Simulation summary

| Crystal | Space group | System | Theory | Remark | Result | observed |
|---|---|---|---|---|---|---|
| CoC2N2S2 | C2/m | sheet, 1 layer | rev-vdW-DF2 | - | average nearest-neighbor distance 1.406 Å; thickness d from the bottommost to the topmost atom 2.950 Å; unit-cell edge length a 3.550 Å; b 10.23 Å | - |
| Co-Ag compound CoAg3 | Pm-3m, no. 221 | - | GGA-PBE | not the ground state | D_calc 9.640 g cm⁻³; average nearest-neighbor distance 2.856 Å; unit-cell edge length a 4.039 Å; average nearest-neighbor distance around Ag (CN = 12) 2.856 Å; average nearest-neighbor distance around Co (CN = 12) 2.856 Å | - |
| ZnCu2O3 (zinc copper oxide) | Pmmn, no. 59 | - | GGA-PBE | - | enthalpy of formation -0.76 eV per atom | - |
| alpha-Ti | P63/mmc | (10-10) surface, 10.1 Å film | GGA-PBEsol | - | E_vac − EF 3.95 eV | Ti (P63/mmc): work function = 4.1 eV (polycrystal, preferred literature value) |
| TaMoSe4 (tantalum molybdenum selenide) | P-6m2, no. 187 | Bi_Mo defect, 1 of 4 replaced | r2SCAN+rVV10 | doubtful | N(E) within ~0.4 eV of EF 0.538 states/eV per atom | - |
| zirconium ditelluride | P-3m1, no. 164 | ultrathin sheet, 1 ML | PBE+D3(BJ) | - | E_vac − EF 4.84 eV | - |
| LaBiO2I2 | P4mm | sheet, 2 layers | r2SCAN+rVV10 | - | computed direct band gap 1.870 eV | - |
| ordered Sc0.6In0.4N | C2/m, no. 12 | - | GGA-PBEsol | - | ε(0) 44.0 | - |